First-principles data

CoNi3Cu2Sn2 (Fmmm, No. 69), at 3 GPa; HISS; atomic volume 12.5 A^3/atom